compound, system, method, remark, result
"cubic SiC (3C, F-43m) with 3.12% of the carbon atoms replaced by antimony (1.5×10²¹ cm⁻³)", "periodic array of neutral dopants, at the undoped r2SCAN lattice, no spin-orbit coupling", LAK on r2SCAN geometries, not checked against measurements, height of the Fermi level above the conduction band bottom for rigid-band doping of the pure crystal to the same free-electron density 0.627 eV; rigid-band DOS at EF of the host at the same n-type carrier concentration 4e+21 per eV per cm³
crystalline InGaZnO4 (R3m) at a substitutional Si doping level of 1.4×10²¹/cm³ (Zn-site fraction 11.1%), "crystal with Ga and Zn in separate layers, periodic array of neutral dopants, at the undoped r2SCAN lattice, no spin-orbit coupling", DFT-r2SCAN, not checked against measurements, Fermi level relative to the conduction band minimum of the undoped host at the same electron concentration with a jellium background 1.888 eV
F-43m InP with [Se_P] = 1.2×10²¹ cm⁻³ (6.25% of P sites), "periodic array of neutral dopants, at the undoped r2SCAN+rVV10 lattice, no spin-orbit coupling", DFT-r2SCAN, not checked against measurements, height of the Fermi level above the conduction band bottom for rigid-band doping of the pure crystal to the same free-electron density 1.031 eV; rigid-band DOS at EF of the host at the same n-type carrier concentration 7.6e+21 per eV per cm³
SnO2 (P42/mnm) with F on 1.56% of the O sites (8.6×10²⁰ cm⁻³), "periodic array of neutral dopants, at the undoped r2SCAN lattice, no spin-orbit coupling", HSE06 on r2SCAN geometries, not checked against measurements, Fermi level relative to the conduction band minimum of the undoped host at the same electron concentration with a jellium background 1.159 eV